| Crystal | Space group | System | Functional | Remark | Result |
|---|---|---|---|---|---|
| Ba₂AuSe (barium gold selenide) | No. 59 | - | r2SCAN | - | volume 37 Å³/atom |
| Ca2CuO3 | Immm | - | LDA | - | electronic density of states near the Fermi level (within about 0.4 eV) 0.128 states/eV per atom |
| ScPd₂In₇ intermetallic | No. 139 | - | r2SCAN+D3(BJ)-ATM | - | electronic density of states near the Fermi level (within about 0.4 eV) 0.325 states/eV per atom |
| V5O12 | P1 | Ti substituting for V (site 5 of 5), 20% Ti | LDA | - | M_tot per cell 0.000 μ_B; largest atomic spin magnetic moment 0.000 μ_B |
| SrZn₂Sn₂ intermetallic | No. 11 | (100) facet, film thickness 14.0 Å | HSEsol | - | electron work function 3.7 eV |
| Cr₂InS₄ (chromium indium sulfide) | No. 141 | substitutional Mo on the Cr site (Mo_Cr), 1/8 substitution | PBEsol | - | electronic density of states near the Fermi level (within about 0.4 eV) 0.505 states/eV per atom; spin polarization around the Fermi energy -11.73 %; M_tot per cell 21.66 μ_B; largest atomic spin magnetic moment 2.716 μ_B |
| NaCd₄P₃ (sodium cadmium phosphide) | No. 166 | (112̄0) facet, film thickness 10.8 Å | r2SCAN | - | conduction band minimum below the vacuum level 4.3 eV |
| Ag₂AuSn intermetallic | No. 63 | - | HSE12s | - | volume 20 Å³/atom |
| Ta₂WMo₃N₄ (tantalum tungsten molybdenum nitride) | No. 99 | substitutional C on the N site (C_N) (site 2 of 4), 1/16 substitution | HSE06 | - | substitution energy E_sub 0.9 eV |
| CoIn₂ intermetallic | No. 70 | (010) facet, film thickness 9.4 Å | WC | - | calculated E_g 0.0 eV |
| KZnP (potassium zinc phosphide) | No. 194 | (112̄0) facet, film thickness 4.0 Å | rVV10 | - | conduction band minimum below the vacuum level 2.1 eV |
| TiCu₃Al₂ intermetallic | No. 194 | - | PBEsol+DMFT | - | maximum long-time d-shell magnetic moment in the paramagnetic phase 0.262 μ_B; maximum equal-time d-shell moment 1.696 μ_B; m*/m_band 1.163 |
| CaIrSn intermetallic | No. 129 | (100) facet, film thickness 11.0 Å | r2SCAN | - | mean nearest-neighbour distance 2.727 Å; slab thickness d between the centres of the outermost atoms 9.509 Å; minimum atomic pair distance r_min 2.606 Å |
| BaMgAu | - | (101) film, about 12 Å thick (on the ordered crystal's own axes), with Si for the outermost Au | BEEF-vdW | - | electronic density of states near the Fermi level (within about 0.2 eV) 0.691 states/eV per atom |
| Sc2NiAl4Si2 | I4/mmm | - | HSE06 | - | calculated E_g 0.0 eV |
| MgAuCu₂ intermetallic | No. 123 | neutral vacant Cu site (Va_Cu), 32-atom simulation cell, with respect to the elemental phases | PBEsol | - | formation energy 0.6 eV |
| AsIn₈P₆Sb | No. 38 | neutral vacant In site (Va_In) (next to 4 P), 32-atom simulation cell, with respect to the elemental phases | MS0 | doubtful: it includes the strain energy of another functional's geometry | formation energy 4.5 eV |
| Mn4AlFeCo2C8 | C2 | - | PBEsol | doubtful | largest atomic spin magnetic moment 0.050 μ_B |
| La₂AgF₈ (lanthanum silver fluoride) | No. 12 | (010) facet, film thickness 16.9 Å | WC | - | electronic density of states near the Fermi level (within about 0.2 eV) 0.432 states/eV per atom |
| RuCoCu₂Al₆ intermetallic | No. 156 | neutral vacant Cu site (Va_Cu) (next to 8 Al and 3 Ru), 40-atom simulation cell, with respect to the elemental phases | SCAN+rVV10 | doubtful: it includes the strain energy of another functional's geometry | formation energy 1.8 eV |
| Ba2Nb5O9 | P4/mmm | Hf substituting for Nb (4-fold site), 20% Hf | r2SCAN | - | lattice constant a 4.202 Å; c-axis lattice parameter 12.28 Å; average distance from the dopant site to its 4 nearest neighbors 2.128 Å; atomic volume change ΔΩ/Ω_0 1.373 % |
| KNbO₃ (potassium niobium oxide) | No. 99 | - | r2SCAN+SOC | - | calculated largest spacing between adjacent energy levels near the Fermi level 1.975 eV; calculated highest occupied to lowest unoccupied eigenvalue gap 1.975 eV |
| BrHNa₂O (010) surface | No. 11 | film thickness 7.4 Å | LDA | doubtful: it includes the strain energy of another functional's geometry | surface formation energy 0.4 J/m2 |
| MnFe₅Ni intermetallic | No. 160 | substitutional Co on the Fe site (Co_Fe) (site 4 of 5), 20% Co-doped | LDA | doubtful | electronic density of states near the Fermi level (within about 0.4 eV) 1.547 states/eV per atom; spin polarization around the Fermi energy -22.64 %; M_tot per cell 9.321 μ_B; largest atomic spin magnetic moment 2.420 μ_B |
| La₂Rh₃GaSi₄ (lanthanum rhodium gallium silicide) | No. 115 | - | r2SCAN+SOC | - | electronic density of states near the Fermi level (within about 0.4 eV) 0.527 states/eV per atom |
| NaCrSe₂ (sodium chromium selenide) | No. 164 | neutral vacant Se site (Va_Se), 36 atoms per supercell | PBEsol+DMFT | - | maximum long-time d-shell magnetic moment in the paramagnetic phase 3.793 μ_B; maximum equal-time d-shell moment 3.929 μ_B |
| CoNi₄Cu₅ intermetallic | No. 12 | (110) facet, film thickness 10.1 Å | HISS | doubtful | electron work function 4.2 eV |
| HgSnSe (mercury tin selenide) | No. 67 | - | r2SCAN+rVV10 | - | electronic density of states near the Fermi level (within about 0.4 eV) 0.152 states/eV per atom |
| Y3NiZn2Al3 | P-62m | (10-10) surface, 18.0 Å film | vdW-DF3-opt2 | doubtful: it includes the strain energy of another functional's geometry | surface formation energy 1.5 J/m2 |
| C₂N₂PbS₂ | No. 15 | neutral N-on-S antisite (N_S), 28 atoms per supercell | r2SCAN+rVV10 | - | M_tot per cell 1 μ_B; largest atomic spin magnetic moment 0.271 μ_B |
| SnPtS2Se2 | Cm | sheet, 1 layer | PET-MAD-S 1.6+D3(BJ) (machine-learned potential) | - | cleaving energy 0.4 J/m2 |
| HfNi₉Si₂ (hafnium nickel silicide) | No. 123 | - | r2SCAN | - | electronic density of states near the Fermi level (within about 0.4 eV) 0.555 states/eV per atom |